With SevenNet-0 (machine-learned potential), we obtain for silicon-XII (-1% isotropic strain within the (0001) plane) a total energy per atom referenced to zero strain of 0.607 meV atom⁻¹ and a mean in-plane normal stress in the tension-positive convention of -0.550 GPa.
Calculations on bismuth antimonate (Cmmm, no. 65) (ε_[010] = +0.8%, uniaxial) with TPSS yield a total energy per atom referenced to zero strain of 0.571 meV atom⁻¹ and a longitudinal stress in uniaxial tension (+) or compression (−) of 1.752 GPa.